Calculated properties

We ran r2SCAN on chromium impurity at the CSL Σ3 (112)[1-10] symmetric tilt boundary in face-centred cubic rhodium (one solute atom per 0.71 nm²) (remark: only its sign was checked against measurements) and found that its Rice-Wang change in cleavage work per impurity atom (negative when embrittling), impurity at its minimum-energy site on either cleaved surface is -0.27 eV and its areal change in separation energy caused by the solute, for the most favorable site on either fracture surface is -0.06 J m⁻².